Computed values

| compound | symmetry | case | method | remark | isotropic hyperfine coupling constant of ¹⁷⁷Hf [MHz] | dipolar ¹⁷⁷Hf hyperfine coupling constant T (A∥ = a_iso + 2T) [MHz] |
|---|---|---|---|---|---|---|
| HfO2 | Pca21 | Sc on Hf's site next to Ta on Hf's site, charge -1, spin 1/2, about C1 symmetry, nucleus: Hf with 7 O at 2.01 to 2.25 Å, 3.9 Å from the atom with the most spin | HSE06 hybrid DFT | hardly checked against measurements for such a metal; the electron may be partly the host's own; the isotropic part lacks core polarization | 7.59 | 0.53 |